Crystal & Space group & Case & Theory & Remark & Result \\
\hline
Ag2FeGeSe4 & Pm & Al substituting for Ge, 1 in 4 & r²SCAN+rVV10 & doubtful: it includes the strain energy of another functional's geometry & substitution energy -1.55 eV \\
orthorhombic HfVGa & Imma & W on the vanadium site, 1/12 substitution & WC & doubtful: it includes the strain energy of another functional's geometry & substitution energy 0.22 eV \\
orthorhombic MgCaO$_2$ & Pmmn & - & PET-OMAD-S+D3(BJ) (machine-learned potential) & - & volume 11.2 Å3/atom \\
orthorhombic Pd$_2$Ni$_3$GeSi$_3$ & Amm2 & neutral Ge vacancy, cell size N$_{atoms}$ = 36 & GGA-PBEsol & - & electronic density of states near the Fermi level (within about 0.4 eV) 0.374 states/eV per atom \\
trigonal CaMg$_2$AsSb & P3m1 & (11-20) face, 9.0-Å-thick slab & LDA & - & EA 3.54 eV \\
tetragonal SrScSb & P4/nmm & (100) face, 4.5-Å-thick slab & r²SCAN & - & average distance from each atom to its closest neighbor 3.044 angstrom; slab thickness d between the centres of the outermost atoms 2.733 angstrom; smallest interatomic separation 2.920 angstrom \\
Heusler ScPd$_2$Al & Fm-3m & (110) face, 11.1-Å-thick slab & r²SCAN & - & average distance from each atom to its closest neighbor 2.678 angstrom; slab thickness d between the centres of the outermost atoms 9.178 angstrom; smallest interatomic separation 2.612 angstrom \\
cubic Laves phase TiCo$_2$ & - & Ge on the Co site, 1/16 substitution & MACE-MPA-0 (machine-learned potential) & - & substitution energy -0.81 eV \\
cubic Cs$_2$SiF$_6$ & Fm-3m & B on the Si site, 1/4 substitution & r²SCAN & - & a-axis lattice constant 8.835 angstrom; ⟨d$_{NN}$⟩ (dopant site, 6-fold coordination) 1.606 angstrom; change in cell volume per atom -0.983 % \\
hexagonal PtAg$_3$ & P-6m2 & Ga on the Pt site, 1/9 substitution & HSE & doubtful: it includes the strain energy of another functional's geometry & substitution energy -0.65 eV \\
trigonal BeCdZnTe$_3$ & P3m1 & (11-20) face, 4.3-Å-thick slab & HSE12 & - & calculated minimum direct band gap 3.519 eV \\
orthorhombic BaIrAs$_2$ & Cmcm & (001) face, 4.5-Å-thick slab & HSE & doubtful: it includes the strain energy of another functional's geometry & surface energy γ 0.57 J/m^2 \\
IrCo & - & (010)-oriented film, ~8 Å slab cut parallel to {0001} of the hexagonal parent structure, with Ru occupying the outermost Co sites & r²SCAN & - & spin polarisation of the electronic states near the Fermi level -2.23 % \\
trigonal Mg$_6$Pd$_2$Zn & P-3m1 & (11-20) face, 6.9-Å-thick slab & HSE & - & electron work function 3.87 eV \\
monoclinic Rb$_2$CdZn$_2$O$_4$ & C2/m & neutral interstitial H atom, cell size N$_{atoms}$ = 36 & r²SCAN & - & largest atomic shift in the host crystal 0.254 angstrom \\
La2RuAgC & P4/mmm & - & GGA-PBEsol & - & electronic density of states near the Fermi level (within about 0.4 eV) 0.537 states/eV per atom \\
RuNiGe4 & Fmmm & neutral Ge vacancy, 24-atom cell & GGA-PBEsol & - & electronic density of states near the Fermi level (within about 0.4 eV) 0.438 states/eV per atom \\
Sr3ZnPtO6 & R-3c & Rh substituting for Pt, 1 in 4 & GGA-PBEsol & - & cell spin magnetic moment 1 μB; highest spin moment of any atom 0.441 μB \\
rhombohedral KIrS$_2$ & R3m & - & GGA-PBEsol & - & compression modulus 77 GPa \\
fluorite-type UN$_2$ & - & (111) face, 18.1-Å-thick slab & HSE & - & calculated energy band gap 1.55 eV \\
trigonal Sc$_3$HfC$_2$S$_2$ & P3m1 & neutral S vacancy (next to 6 Sc), cell size N$_{atoms}$ = 32 & r²SCAN & - & electronic density of states near the Fermi level (within about 0.4 eV) 0.325 states/eV per atom \\
tetragonal Nb$_2$VO$_6$ & P4$_2$/mnm & neutral Nb vacancy, relative to the pure elements, supercell of 36 atoms & r²SCAN & not the ground state & ΔE$_f$ 4.68 eV \\
Ag4In5 & C2/m & (100) surface, 15.0 Å film & HSE & doubtful: it includes the strain energy of another functional's geometry & surface energy γ 0.57 J/m^2 \\
ullmannite-type IrSbSe & P2$_1$3 & (001) face, 9.3-Å-thick slab & HSE12 & - & calculated minimum direct band gap 1.128 eV \\
W$_2$Mo & - & (101)-oriented film, ~12 Å thick ({310} of the parent cubic lattice), outermost W replaced by Ta & GGA-PBEsol & - & average distance from each atom to its closest neighbor 2.681 angstrom; thickness between the outermost atoms 10.72 angstrom; substituent–host nearest-neighbor distance in the film 2.648 angstrom \\
hexagonal Ti$_6$TaSiC$_4$ & P-6m2 & Sc on the Ta site, 1/4 substitution & r²SCAN & - & substitution energy -0.09 eV \\
tetragonal YRhAu$_2$ & I-4m2 & neutral Rh-on-Au antisite (site 2 of 2), cell size N$_{atoms}$ = 32 & HISS & - & electronic density of states near the Fermi level (within about 0.4 eV) 0.324 states/eV per atom \\
trigonal Ba$_3$Hf$_2$ZrO$_9$ & P-3m1 & neutral Ba vacancy (site 1 of 2), relative to the pure elements, supercell of 45 atoms & r²SCAN & - & ΔE$_f$ 9.52 eV \\
Pb5CdS6 & C2/m & (100) surface, 10.1 Å film & HSE & - & valence band maximum below the vacuum level 5.74 eV \\
monoclinic PbCd$_3$Se$_2$Te$_2$ & Pm & neutral Se self-interstitial, cell size N$_{atoms}$ = 32 & HSE & - & largest atomic shift in the host crystal 0.999 angstrom \\
monoclinic CsRbAg$_2$HfSe$_4$ & P2 & neutral Rb vacancy, relative to the pure elements, supercell of 36 atoms & r²SCAN+D3(BJ) & - & ΔE$_f$ 3.51 eV \\
monoclinic LiCd$_2$GaSe$_3$S & Cm & - & MACE-MPA-0 (machine-learned potential) & - & compression modulus 38 GPa \\